Calculated properties

With r2SCAN meta-GGA, we obtain for CoNi4Rh4 [I4/mmm] a states at the Fermi level of 1.04 per eV per atom.
Calculations on tetragonal CeRuSiH [P4/nmm, No. 129] with r2SCAN meta-GGA yield a states at the Fermi level of 0.50 per eV per atom.
With r2SCAN meta-GGA, we obtain for tetragonal Ti5NbIr2 [P-4m2, No. 115] a states at the Fermi level of 0.92 per eV per atom.
Calculations on orthorhombic Ba3Mg3Al8 [Immm, No. 71] with r2SCAN meta-GGA yield a states at the Fermi level of 0.24 per eV per atom.
With r2SCAN meta-GGA, we obtain for orthorhombic Pd8AgSn2 [Immm, No. 71] a states at the Fermi level of 0.33 per eV per atom.
Calculations on tetragonal VFeZn [I4mm, No. 107] with r2SCAN meta-GGA yield a states at the Fermi level of 0.69 per eV per atom.
Calculations on FeRh2Zn [Fm-3m] with r2SCAN meta-GGA yield a states at the Fermi level of 0.37 per eV per atom.
With r2SCAN meta-GGA, we obtain for orthorhombic V6CrFe [Cmmm, No. 65] a states at the Fermi level of 0.76 per eV per atom.
With r2SCAN meta-GGA, we obtain for orthorhombic MnRhSi [Pnma, No. 62] a states at the Fermi level of 0.26 per eV per atom.
Calculations on orthorhombic BaRh2Sn2 [Fddd, No. 70] with r2SCAN meta-GGA yield a states at the Fermi level of 0.67 per eV per atom.
Calculations on orthorhombic Sc2NiIrGa4 [Amm2, No. 38] with r2SCAN meta-GGA yield a states at the Fermi level of 0.50 per eV per atom.
With r2SCAN meta-GGA, we obtain for monoclinic MoZn13 [C2/m, No. 12] a states at the Fermi level of 0.22 per eV per atom.